Calculated properties

SrCaTa2O6 [Imm2] was studied in LAK, where its density of electronic states g(E) within roughly 0.2 eV on either side of the Fermi level equals 0.279 states/eV per atom.
SnGeSi2O8 [Cmm2] was studied in MACE-MPA-0+D3(BJ) (machine-learned potential), where its isotropic shear modulus μ (Hill approximation) equals 149.2 GPa and its VRH-averaged elastic modulus E equals 371.7 GPa.
niobium monophosphide (NbP) [I41md] was studied in PET-OMat-S (machine-learned potential), where its cell volume per atom equals 16.2 Å^3/atom.
Within PBE, Nb8V2Ge7 [P-31m] is found to have a largest atomic spin magnetic moment of 0.000 μ_B.
Within PET-OMAD-S (machine-learned potential), In5GaAs6 [Pm] (biaxially strained by +0.75% in the (010) plane) is found to have a cell volume per atom of 27.6 Å^3/atom.
Within SevenNet-0 (machine-learned potential), BaCaSn2O6 [P4/mmm] is found to have an elastic stiffness constant C44 of 59.43 GPa, a ν_VRH of 0.275, an aggregate compressional wave velocity VP of 6.234 km/s, a vt (polycrystal) of 3.471 km/s and a θD^el of 476.9 K.
Within rev-vdW-DF2, MoSSe [P-6m2] (under uniaxial strain of +1% in the [11-20] direction) is found to have a cell volume per atom of 19.2 Å^3/atom.
Within r2SCAN, Ta2Nb3C2N3 [Amm2] is found to have a density of electronic states g(E) within roughly 0.2 eV on either side of the Fermi level of 0.483 states/eV per atom.
AlBNAs [P-6m2] was studied in PBE+D3(BJ), where its cell length a equals 3.254 Å, its c equals 7.108 Å, its theoretical density equals 3.228 g/cm^3 and its mean nearest-neighbor separation equals 1.879 Å.
TaWMo2N4 [P3m1] (-1.5% uniaxial strain along [0001]) was studied in WC, where its density of electronic states g(E) within roughly 0.2 eV on either side of the Fermi level equals 0.346 states/eV per atom.
Within PBEsol, LiScAs2O7 [C2] (-1.2% uniaxial strain along [100]) (remark: doubtful) is found to have a direction-averaged hole mass mh (harmonic mean) of 3.972 m₀.
Within PBE, Ta3N5 [Cmcm] (-0.8% biaxial strain in the (001) plane) is found to have a theoretical bandgap of 1.17 eV.
Sb3Se4Br [C2/m] was studied in PBEsol, where its theoretical density equals 5.949 g/cm^3, its mean nearest-neighbor separation equals 2.730 Å, its cell length a equals 20.13 Å, its unit-cell edge length b equals 3.961 Å, its c equals 11.71 Å and its β (conventional cell) equals 114.5 degrees.
Within LDA, CoAgAl2 [P4/mmm] ((100)-layered antiferromagnetic order) is found to have a cell volume per atom of 13.2 Å^3/atom.
Within PBE, Cd4SbB3O10 [Cm] is found to have a formation energy from the elements of -1.65 eV atom⁻¹.
Within GFN1-xTB (tight binding), SnSi3 [Pmn21] (+3.6% shear strain between [010] and [100]) is found to have a total energy per atom referenced to zero strain of 2.114 meV/atom and a shearing stress of 0.777 GPa.